Computed values

| formula | symmetry | functional | average Bader charge of La [e] | average Bader charge of Ni [e] | average Bader charge of Pd [e] | average Bader charge of Ge [e] |
|---|---|---|---|---|---|---|
| La2Ni3PdGe4 | P-4m2 | DFT-r2SCAN | 1.55 | -0.41 | -0.67 | -0.30 |